Calculated properties

DFT-r2SCAN predicts that Sr3CaTl2N2 [Amm2] has a bandwidth of hyperbolic dispersion of 1.13 eV, a C* (CIE L*C*h) of 9, a L* colour parameter of 66, a color coordinate a* of 9, a yellowness (b*) of -2 and a minimum ħω_p over polarizations of 0.69 eV.
DFT-r2SCAN gives TiTa<sub>4</sub>C<sub>5</sub> [No. 139] a bandwidth of hyperbolic dispersion of 0.00 eV, a C* (CIE L*C*h) of 17, a L* colour parameter of 71, a color coordinate a* of 7, a yellowness (b*) of 15 and a minimum ħω_p over polarizations of 7.14 eV.
DFT-r2SCAN gives YPtBi [No. 216] a bandwidth of hyperbolic dispersion of 0.00 eV, a C* (CIE L*C*h) of 3, a L* colour parameter of 76, a color coordinate a* of 0.00, a yellowness (b*) of -3 and a solar-weighted absorptance of a planar surface of 54 %.
DFT-r2SCAN gives Nb<sub>2</sub>Pd [No. 139] a bandwidth of hyperbolic dispersion of 0.00 eV, a C* (CIE L*C*h) of 2, a L* colour parameter of 82, a color coordinate a* of 0.00, a yellowness (b*) of 2 and a minimum ħω_p over polarizations of 4.70 eV.